Computed values

DD-PBE0 on HSE06 geometries predicts that a calcium substitutional on aluminum adjacent to a zirconium substitutional on aluminum in α-Al2O3 (charge +1, spin 1/2, about C1 symmetry, nucleus: Ca with 6 O at 2.06 to 2.40 Å, part of the defect, 4.08 Å from the atom with the most spin) (remark: the isotropic part lacks core polarization) has an isotropic hyperfine coupling constant a_iso of ⁴³Ca of -13.0 MHz and an anisotropic ⁴³Ca hyperfine constant b (A∥ = a + 2b) of -3.47 MHz.